| Crystal | Theory | Remark | Energy relative to the body-centred cubic (bcc) structure [meV atom⁻¹] |
|---|---|---|---|
| face-centered cubic tantalum metal | optB88-vdW | doubtful: it includes the strain energy of another functional's geometry | 249.9 |